Computed values

Crystal  Symmetry  Theory  Remark  Result
ZnSbTe  Pnma  r2SCAN  -  net spin moment 0.00 Bohr magnetons per atom
Ca2Hf7O16  R-3  HSE06  -  computed bandgap 5.98 eV
CuIr18O40  Pmm2  r2SCAN  the magnetic order is undecided  largest atom-resolved magnetic moment 0.67 μB; saturation magnetization 0.03 T; unsigned degree of spin polarisation at E_F 4 %; energy by which FM order is favored over the best competing order 3 meV per magnetic atom
KSr2YPtZn3  P3m1  r2SCAN  -  crystallographic density D_x 4.34 g/cm³; energy above the lowest-energy combination of other phases 33 meV atom⁻¹; cohesive energy 2.80 eV atom⁻¹; electronic DOS g(E_F) 0.70 per eV per atom
YMgZr3N5  C2/m  PBEsol  -  crystallographic density D_x 6.29 g/cm³; energy above the lowest-energy combination of other phases 60 meV atom⁻¹; electronic DOS g(E_F) 0.17 per eV per atom
ordered Sc0.0625Ga0.9375N  I-43m  r2SCAN  -  formation enthalpy -0.70 eV atom⁻¹
Mg3Pt5B2  P4/mbm  r2SCAN  -  formation enthalpy -0.61 eV atom⁻¹
WMo2GaSi5  C2  r2SCAN  -  crystallographic density D_x 7.94 g/cm³; cohesive energy 5.39 eV atom⁻¹; electronic DOS g(E_F) 0.264 per eV per atom